Computed values

orthorhombic Sc<sub>2</sub>TaNbN<sub>4</sub>O<sub>2</sub> (space group #38); DFT-r2SCAN; formation energy referenced to the Cmmm phases of ScNbN<sub>2</sub>O and ScTaN<sub>2</sub>O: 0.222 meV atom⁻¹